Calculated properties

Compound  Symmetry  System  Theory  Atomic volume [A^3/atom]
FeNiTe2  P-3m1  -3.6% biaxial strain in the (11-20) plane  PBEsol  16
NbMo  Cmmm, No. 65  +3% biaxial strain parallel to (100)  PBEsol  17
HfZrTi2N4  Pmmm  -  LDA  10
HfAsI  P3m1, No. 156  -  PET-OMAD-S+D3(BJ) (machine-learned potential)  25